First-principles data

According to PBEsol, a neutral W vacancy in WRe2 [P-3m1] (24-atom cell) has an average DOS within approximately ±0.4 eV of the Fermi level of 0.883 states/eV per atom.
According to r2SCAN, a neutral Ti-on-Zr antisite (Ti<sub>Zr</sub>) in ZrTiN<sub>2</sub> [P4/mmm, no. 123] (32-atom cell) has an average DOS within approximately ±0.4 eV of the Fermi level of 0.420 states/eV per atom.
According to MS2, a C dopant on a P site (C<sub>P</sub>) (next to 6 Al) in ScAl<sub>2</sub>P<sub>3</sub> [P-6m2, no. 187] (1 in 12) has an average DOS within approximately ±0.4 eV of the Fermi level of 0.248 states/eV per atom.
At the PW91 level, a Sb dopant on a Si site (Sb<sub>Si</sub>) (next to 2 Mo, 6 Si, 3 Ti and 1 W) in Ti<sub>2</sub>WMoSi<sub>4</sub> [Pmm2, no. 25] (25% Sb) shows an average DOS within approximately ±0.4 eV of the Fermi level of 0.605 states/eV per atom.
According to r2SCAN, a neutral missing Si atom (v<sub>Si</sub>) (next to 9 Si, 3 Ti and 2 Zr) in ZrTiSi<sub>4</sub> [F222, no. 22] (36-atom cell) has an average DOS within approximately ±0.4 eV of the Fermi level of 0.404 states/eV per atom.
At the AM05 level, Co2Ni2GeSi3 [Amm2] shows an average DOS within approximately ±0.4 eV of the Fermi level of 0.497 states/eV per atom, an electron spin polarization in an energy window around E<sub>F</sub> of -10.48 % and a highest spin magnetic moment among all atomic sites of 0.205 Bohr magnetons.
According to PBEsol, Sn substituting for Al in LiAl [R-3m] (under +2% of biaxial strain in the (111) plane, 1 in 16) (remark: doubtful) has an average DOS within approximately ±0.4 eV of the Fermi level of 0.215 states/eV per atom.
At the PBEsol level, a neutral Si-on-Ge antisite (site 1 of 2) in Si2CGe [P3m1] (32-atom cell) shows an average DOS within approximately ±0.4 eV of the Fermi level of 0.178 states/eV per atom.